Simulation summary

| formula | space group | system | theory | remark | result |
|---|---|---|---|---|---|
| alpha-Al2O3 | R-3c | Zr on Al's site next to Zr on Al's site, charge +1, spin 1/2, about D3 symmetry, nucleus: Zr with 6 O at 2.02 to 2.16 Å, part of the defect and with the most spin, mean of 2 alike | HSE06 | - | net spin within the atom's Voronoi cell 0.350 electrons; Ns↑ − Ns↓ in the atom's PAW sphere 0.029 electrons; l = 1 component of the spin population in the atom's PAW sphere -0.002 electrons; integrated d spin density inside the atomic PAW sphere 0.267 electrons; f component of the site's PAW-sphere spin magnetisation 0.002 electrons |
| m-HfO2 | - | Nb-F pair (Nb_Hf–F_i), charge -2, spin 1, about C1 symmetry, nucleus: F with 3 Hf at 2.19 to 2.40 Å and 5 O at 2.28 to 2.51 Å, part of the defect, 3.26 Å from the atom with the most spin | r2SCAN on HSE06 geometries | in a test radical the isotropic part was over 25% off the all-electron value | isotropic ¹⁹F hyperfine coupling constant 2.37 MHz; ¹⁹F axial hyperfine parameter (A∥ − a_iso)/2 3.09 MHz |
| aqueous cleavage of the Si-Si bond of SiH(OSiH3)(SiH3)-SiH3 (a cluster model of silicon's native oxide) by HF2⁻ with NH4⁺ | - | 3 additional explicit water molecules, 1 M preassociated etchant, associative pathway | ωB97M-V/C-PCM//B3LYP-D4 | this method missed its lab check; the change with temperature is unreliable; B3LYP-D4 and ωB97M-V disagree, so the saddle may be misplaced | log10 of the Eyring rate constant per bond (s⁻¹) at 80 °C and 1 M preassociated etchant -1.6 |
| 2H-AlN | - | B-Sc pair (B_Al–Sc_Al), charge -1, spin 1/2, about C1 symmetry, nucleus: Al with 4 N at 1.88 to 1.90 Å, 5.31 Å from the atom with the most spin | PBEsol on HSE06 geometries | the isotropic part lacks core polarization | ²⁷Al Fermi contact coupling A_iso 61.9 MHz; ²⁷Al dipolar hyperfine coupling b (A∥ = a_iso + 2b) 1.65 MHz |
| the reaction OC(O)CFO* → CFO* + CO2* on Ir(100) | - | - | optB88-vdW//rev-vdW-DF2 | the same calculation in rev-vdW-DF2 missed its lab check | activation barrier relative to the adsorbed reactant 0.77 eV |
| clean ruthenium (0001) surface | - | ordered monolayer of the phosphonic acid C6H2F5O3P (R-PO(OH)2 → RPO3H* + ½ H2, R = pentafluorophenyl), surface density 3.97 molecules per nm², 2 in each cell | rev-vdW-DF2 | - | avg. no. of bonds to substrate 3 per molecule; average adsorbate–substrate bond length d(O–Ru) 2.24 Å |
| Co on the Ni site at the coincidence interface between NiAl(110) and Ta-terminated TaN(0001) in the WC structure | - | solute on an Ni site, 3.1 Å from the interface, 1.51 nm²/solute, 13:20 matched surface cells, rotated 16.1°, TaN strained by 1.5%/-0.6% | r²SCAN | not checked against measurements; an idealized interface, with no sites tried inside the TaN | impurity segregation energy with respect to a substitutional lattice site in bulk NiAl (negative if bound) -0.01 eV |
| gaseous Y(OH)(OEt)2 | - | name: diethoxo(hydroxo)yttrium | G0W0@ωB97X-D3(BJ)//ωB97X-D3(BJ) | not checked against measurements | IE of occupied level 7, numbered from the top with degenerate levels merged 15.3 eV; IE of occupied level 8, numbered from the top with degenerate levels merged 15.7 eV; IE of occupied level 9, numbered from the top with degenerate levels merged 19.7 eV; IE of occupied level 10, numbered from the top with degenerate levels merged 23.4 eV; IE of occupied level 11, numbered from the top with degenerate levels merged 28.6 eV; IE of occupied level 12, numbered from the top with degenerate levels merged 29.4 eV |